First-principles data

tungsten silicide (WSi2) [#139], iron diffusing by the vacancy mechanism, substitutional on the W site, paired with V_W by r2SCAN (remark: not checked against measurements; may not be converged with the cell's size) => solute-vacancy binding energy (positive if they attract) 0.14 eV
the reaction Si3H8* → SiH3SiHSiH3* + H* on Si-terminated NbSi2(10-12) precovered with 7.8 CH3 per nm², 1.53 nm² cell by rev-vdW-DF2 (remark: not checked against measurements; the surface itself rearranges; it may split as it lands; the layer rearranges into a higher form than its reference, and a lower one may exist; an adsorbed state may be short-lived; may include a further rebuilding of the surface) => reaction energy (each species adsorbed separately) 0.50 eV